DFT results

ordered CdS0.5Se0.25Te0.25 [Cm] by HSE06@PBE => calculated band gap 1.18 eV
ordered Ge0.5Si0.5O2(110) [C222_1], 5.1 Å thick film by HSE06@PBE => calculated band gap 6.11 eV
red copper oxide [Pn-3m] by HSEsol => calculated band gap 2.11 eV; vs experiment: band gap = 2.17 eV (0 K)
CdCuSe2(11-20) [R3m], 8.0 Å thick film by GGA-PBEsol => calculated band gap 0.00 eV